Formula; Symmetry; System; Theory; Remark; Result
Ru in place of one Al atom 2.1 Å below the Al/Co-terminated CoAl(110) surface; -; -; RPBE on rescaled rev-vdW-DF2 geometries; "the same calculation in rev-vdW-DF2 missed its lab check on pure metals; magnetic, but relaxed without spin"; substitution energy (Ru taken from solid Ru, Al returned to solid Al) 2.10 eV
reactant complex of the gas-phase oxidative addition Ir(MeCp) + SiH2Cl2 → Ir(SiH2Cl)(MeCp)Cl; -; triplet electronic state; PW6B95-D3(BJ)//ωB97X-D3(BJ); "not checked against measurements; strong spin-orbit coupling is left out"; enthalpy at 298 K relative to the separated reactants -15.8 kJ/mol
bond scission of adsorbed CH₃CH₂CH₂CH₃ that gives CH₃CH₂CH₂CH₂* and H* on ruthenium (10-15); -; -; harmonic transition-state theory on rev-vdW-DF2; this method missed its lab check on barriers; "log10 of the forward rate constant in s⁻¹ (200 °C) 8.9; log10 of the forward rate constant in s⁻¹ (300 °C) 9.4; log10 of the forward rate constant in s⁻¹ (400 °C) 9.9; log10 of the backward rate constant in s⁻¹ (300 °C, per site at unit coverages) 5.8; log10 of the reaction probability per collision from the gas (300 °C) -0.2"
zinc-blende InP; F-43m; Sc on In's site, neutral, 1e20 defects/cm³; r2SCAN + T-matrix and Boltzmann transport; this method missed its lab check; "lattice thermal conductivity at 300 K (free paths limited by boundaries to 20 nm) 3.93 W/(m K); lattice thermal conductivity at 300 K (free paths limited by boundaries to 100 nm) 8.72 W/(m K); lattice thermal conductivity at 300 K (free paths limited by boundaries to 1000 nm) 17.1 W/(m K)"
4H-SiC; P63mc; P on C's site next to interstitial H, 4H polytype, charge +1, spin 1/2, on the hexagonal site of C, about Cs symmetry, nucleus: Si with 3 C at 1.85 Å and 1 P at 2.15 Å, 2.48 Å from the atom with the most spin, mean of 2 alike; HSE06; this charge is never the stable one; "net spin on the atom (in its Voronoi cell) 0.015 electrons; net s spin on the atom (in its PAW sphere) 0.003 electrons; net p spin on the atom (in its PAW sphere) 0.007 electrons"
amorphous SrTiO3; -; reaction Ti-O + H2O → Ti-OH + H-O of one molecule with one Ti-O bond, at one 1.87 Å bond picked as typical, with the attacked Ti bonded to 4 O, and the leaving O to 2 Ti and 2 Sr at angles of 89°, 91° and 136° to the bond; r2SCAN+rVV10; "barely checked against measurements; a learned potential made the glass; other bonds change too; probably about 0.2 eV too low, to judge by coupled cluster on molecules; the search is unsure in glasses with a metal; includes the molecule's move from another atom, where it may react more easily; leaves out any barrier to the bond's final parting; a higher saddle may lie on the way"; activation barrier (from the molecule's lowest state beside the bond) 0.39 eV
Si; P6₃/mmc; Sn on Si's site at the I3 (T2) stacking fault on (0001), q = 0; HSE06 on r2SCAN geometries (VASP); not checked against measurements; segregation energy (on the site nearest the fault plane, negative if bound) 0.010 eV
the reaction SiFCH3* → SiCH3* + F* on Mo(110); -; -; r2SCAN+rVV10//rev-vdW-DF2; the same calculation in rev-vdW-DF2 missed its lab check; activation barrier from the adsorbed reactant 0.20 eV
TaTe₄; P4/mcc; crystal structure from r2SCAN; HSE06 + Boltzmann transport with a constant relaxation time; "the same calculation in r2SCAN missed its lab check on Hall coefficients for a constant mean free path; without dispersion, so weakly bound layers or chains may lie too far apart; so anisotropic that a polycrystal's value can lie far from the mean"; "ordinary weak-field Hall coefficient at 295 K (negative if electron-like) (field along a) -6.83 ×10⁻¹⁰ m³/C; ordinary weak-field Hall coefficient at 295 K (negative if electron-like) (field along c) -34.7 ×10⁻¹⁰ m³/C; ordinary weak-field Hall coefficient at 295 K (negative if electron-like) (averaged over directions) -16.1 ×10⁻¹⁰ m³/C"
monolayer h-BN; -; reaction HfCl4 → HfCl3* + Cl* (dissociative adsorption), 1.35 nm² supercell; transition-state theory on r2SCAN+rVV10; "this method missed its lab check on barriers; the saddle may be that of another motion"; "log10 of the rate constant of crossing the barrier in s⁻¹ (from the adsorbed state, 300 °C) -12.3; log10 of the rate constant of crossing the barrier in s⁻¹ (from the adsorbed state, 400 °C) -8.8"
CuNi₂Ti; Pmmn; a < b setting; RPBE; not checked against measurements; "squared Drude plasma energy (along a) 21.4 eV²; squared Drude plasma energy (along b) 18.5 eV²; squared Drude plasma energy (along c) 9.03 eV²"
Pt; Fm-3m; kink in the B step (close-packed, with a triangular microfacet) on the (111) surface, kinked (17 19 9) surface without reconstruction, kink separation 12.5 Å, terraces of width 8.0 Å, 10-coordinate platinum atom counting bonds up to 3.32 Å; PBEsol; -; "outward displacement from the bulk site (normal to the vicinal surface) 0.19 Å; mean change in its bond lengths from the bulk 0.5 %; centre of its occupied d states (relative to the Fermi level) -2.88 eV"
clean (010)-oriented NiSi surface (Pnma convention, b shorter than a and c); -; "Si atom (bonded to 3 Cl and Si; one of 2 alike) of intact adsorbed Si2Cl6, surface coverage 0.89 nm⁻²"; r2SCAN on r2SCAN+rVV10 geometries; "the thin slab distorts; the surface is metastable, as it has a lower form; at best metastable, as a reacted form is lower"; "Bader charge of Si (ground state) 2.22 e; Bader charge of Si (with the core hole, counting its charge) 1.19 e; adsorbate's gain of Bader electrons with the core hole (which overstates the charge transfer) 0.76"
indium-doped wurtzite Ga₀.₇₅Sc₀.₂₅N (16.7% of cation sites); -; cell and ions relaxed to zero stress, one Ga₂₈Sc₁₂In₈N₄₈ SQS cell, single ferroelectric domain; r2SCAN+rVV10; -; "clamped-ion piezoelectric constant e33 -0.87 C/m²; internal-strain part of the piezoelectric constant e33 2.38 C/m²; clamped-ion elastic constant C33 360 GPa"
gas-phase reaction Al(MeCp)(CH3)2 → Al(MeCp)(CH3) + CH3; -; -; rev-vdW-DF2//PBE0-D3(BJ); not checked against measurements; reaction enthalpy at 298 K 304.7 kJ/mol
Ce-doped anatase TiO₂ (2 Ce replacing Ti per 8 f.u.); -; stress-free P-1 structure, one SQS configuration; r2SCAN+rVV10; "not checked against measurements; the anatase cell is partly reconstructed"; "share of O in the valence band edge 0.95; share of Ce in the conduction band edge 0.98"
Sn substituting for Al at the Σ3 (112)[1-10] symmetric tilt grain boundary in CsCl-type NiAl; -; areal solute density 1.24 atoms/nm²; r²SCAN; -; "shortest Sn-Ni distance 2.54 Å; shortest Sn-Al distance 2.96 Å; expansion normal to the boundary, relative to the clean one 0.05 Å"
NbN; P-6m2; Co-on-N substitution, chemical-potential range limited by precipitation of the pure elements or by vacancies forming spontaneously, without other compounds as competing phases; PBEsol on r2SCAN geometries; not checked against measurements; "solution energy (Nb-rich, Co from bulk Co) 4.81 eV; solution energy (N-rich, Co from bulk Co) 7.47 eV"
amorphous indium gallium oxide with an atomic In:Ga ratio of 1:5; -; "O atom (bonded to 1 In and 2 Ga; 3.16 Å from the defect) at interstitial H (charge -1; as a hydroxyl; nearest metals Ga at 2.4 Å, Ga at 2.4 Å, In at 2.5 Å, In at 2.6 Å and Ga at 3.0 Å)"; r²SCAN; "such values missed their lab check; a learned potential made the glass; metals trap two of the electrons, and in HSE06 such forms are almost never as stable as charge +1"; "quadrupole coupling C_Q of ¹⁷O 3.07 MHz; field-gradient asymmetry η 0.32"
amorphous Si₃N₄ with 4.3×10¹⁴ cm⁻² NH₂ and 4.3×10¹⁴ cm⁻² NH; -; "tricarbonyl(trimethylenemethane)ruthenium adsorbed on a full inhibitor layer of 2,2,6,6-tetramethyl-3,5-heptanedione (enol) (bound by Hthd + NH2* → C11H19O2* + NH3; 1.7 per nm²), A = 1.16 nm², P = 10 Pa"; transition-state theory on optB88-vdW//r2SCAN+rVV10; "not checked against measurements; one patch of a glass that a learned potential made; the slab has a lower form; with estimated vibrations"; log10 of the equilibrium fractional coverage by the intact molecule, ignoring reactions (250 °C) -7.9
amorphous indium zinc oxide with an atomic In:Zn ratio of 2:1; -; In atom (bonded to 5 O at 2.01 to 2.27 Å), defect-free, melt-quenched sample 1; HSE06 on r2SCAN geometries; "such values missed their lab check, which had only other elements; a learned potential made the glass"; quadrupole coupling C_Q of ¹¹⁵In -276 MHz
hybrid organosilica glass (SiCOH) with CH₂ substituted for one in four bridging oxygens (simulation cell Si₃₂C₁₆O₄₈H₃₂); -; one CH4 molecule, single-cell bottleneck, center-to-nearest-atom distance 1.63 Å in the pristine glass, closest gas–glass approach 1.97 Å between H and H; r2SCAN+rVV10; "not checked against measurements; the glass is a bond-switching model; one of the path's saddles is unconfirmed, so the barrier may be too low"; "barrier to permeation (highest point of the easiest path through the glass, relative to the free gas) 0.34 eV; barrier to diffusion (highest point of the easiest path through the glass, relative to the lowest site) 0.65 eV; zero-point correction to the barrier to permeation 0.09 eV"
ZrSiTe; P4/nmm; crystal structure from r2SCAN; HSE06 + Boltzmann transport with a constant mean free path; "the same calculation in r2SCAN missed its lab check; without dispersion, so weakly bound layers or chains may lie too far apart; so anisotropic that a polycrystal's value can lie far from the mean"; "ordinary weak-field Hall coefficient at 295 K (negative if electron-like) (field along a) -14.4 ×10⁻¹⁰ m³/C; ordinary weak-field Hall coefficient at 295 K (negative if electron-like) (field along c) 1.12 ×10⁻¹⁰ m³/C; ordinary weak-field Hall coefficient at 295 K (negative if electron-like) (averaged over directions) -9.23 ×10⁻¹⁰ m³/C"
amorphous Al₂O₃ with 7.2 OH per 100 Å² of surface; -; inhibitor layer of octylphosphonic acid (bound by OctPO3H2 → OctPO3H2*), 1.11 nm² supercell; optB88-vdW//r2SCAN+rVV10; "r2SCAN+rVV10 missed its lab check on layers' densities and losses; one patch of a glass that a learned potential made; some protons have moved; the slab has a lower form"; "reaction energy per added molecule (from 0 to 0.9 per nm²) -2.81 eV; reaction energy per added molecule (from 0.9 to 1.8 per nm²) -2.65 eV; reaction energy per added molecule (from 1.8 to 2.7 per nm²) -2.17 eV; reaction energy per added molecule (from 2.7 to 3.6 per nm²) -2.52 eV; reaction energy per added molecule (from 3.6 to 4.5 per nm²) -2.34 eV; reaction energy per added molecule (from 4.5 to 5.4 per nm²) -0.84 eV"